| compound | symmetry | case | theory | remark | result |
|---|---|---|---|---|---|
| Ga2S2Se | Imm2 | (100) surface, 7.5 Å film | LDA | - | theoretical band gap 2.02 eV |
| PbCdHgSn$_{2}$S$_{5}$ | I4mm, no. 107 | - | PBEsol | - | ΔE$_{f}$ -0.44 eV atom⁻¹ |
| LiSbSeS | Cc, no. 9 | - | HSE06 | doubtful: it includes the strain energy of another functional's geometry | mixing enthalpy with respect to C2/c LiSbS$_{2}$ and C2/c LiSbSe$_{2}$ 4.005 meV/atom |
| ordered Si$_{0.5}$Ge$_{0.5}$ | P3m1, no. 156 | neutral vacancy on the Ge sublattice (V$_{\mathrm{Ge}}$), 36-atom supercell | PBE | doubtful | net μ$_{spin}$ per cell 0.500 Bohr magnetons; largest single-site spin moment (m$_{max}$) 0.193 Bohr magnetons |